PBEsol gives Ta substituting for Zr in ZrFeCoIn in F-43m (25% Ta) a density of states within about 0.4 eV of the Fermi level of 0.735 states/eV per atom.

BEEF-vdW gives tetragonal GaSrBa2 in P4/mmm, #123 a density of states within about 0.4 eV of the Fermi level of 1.069 states/eV per atom.

PBEsol gives Ag substituting for Cu (10-fold site) in YHfCu4 in P4/mmm (3.12% Ag) a density of states within about 0.4 eV of the Fermi level of 0.403 states/eV per atom.

AM05 gives neutral antisite Ni on the Zn sublattice (Ni_Zn) (site 5 of 5) in tetragonal Zn7NiY2 in P-4m2, #115 (30-atom cell) a density of states within about 0.4 eV of the Fermi level of 0.588 states/eV per atom.

HSEsol predicts that neutral antisite Nb on the Ge sublattice (Nb_Ge) in hexagonal AlNb4GeC2 in P-6m2, #187 (32-atom cell) has a density of states within about 0.4 eV of the Fermi level of 0.311 states/eV per atom.

r2SCAN predicts that a neutral vacancy on the In sublattice (V_In) in rhombohedral SnIn6Ag12 in R-3, #148 (38-atom cell) has a density of states within about 0.4 eV of the Fermi level of 0.332 states/eV per atom.

vdW-DF3-opt2 gives B replacing C (B_C) (6-fold site) in rhombohedral Al8C3N4 in R-3m, #166 (16.7% B) a density of states within about 0.4 eV of the Fermi level of 0.106 states/eV per atom.

PBEsol predicts that a neutral vacancy on the Pd sublattice (V_Pd) (site 3 of 4) in tetragonal Pd9TaMg2 in P4/mmm, #123 (24-atom cell) has a density of states within about 0.4 eV of the Fermi level of 0.670 states/eV per atom.

r²SCAN+rVV10 gives Al replacing As (Al_As) in monoclinic Mn3As in P2_1/m, #11 (1 in 8) (remark: doubtful: the run may have ended in a false, metastable or unconverged electronic or spin state) a density of states within about 0.4 eV of the Fermi level of 0.577 states/eV per atom, a spin polarisation near the Fermi level of -31.55 % and a net spin moment of the cell of 25.57 μB.

r2SCAN predicts that tetragonal Ga3AuPd4Sr2 in P-4m2, #115 has a density of states within about 0.4 eV of the Fermi level of 0.437 states/eV per atom.

r2SCAN predicts that a neutral vacancy on the Sn sublattice (V_Sn) (next to 3 Si and 1 Sn) in monoclinic Sn3GeSi12 in Cm, #8 (32-atom cell) has a density of states within about 0.4 eV of the Fermi level of 0.127 states/eV per atom.

r2SCAN gives a neutral vacancy on the Ag sublattice (V_Ag) (site 1 of 2) in rhombohedral Ag4GeSb3Te8 in R-3m, #166 (32-atom cell) a density of states within about 0.4 eV of the Fermi level of 0.316 states/eV per atom.